Crystal; Space group; Method; Total DOS at the Fermi energy calculated with SOC [per eV per atom]; E_coh (SOC) [eV per atom]
cubic intermetallic VMnFeIr; #216; r²SCAN; 0.40; 5.00